Formula, Symmetry, System, Functional, Calculated widest gap near the Fermi level [eV], Calculated gap between filled and empty levels [eV]
W3MoS3Te5, "P1, triclinic", "neutral point defect V_S (site 3 of 3), calculated in a cell of 24 atoms", HSE, 0.474, 0.474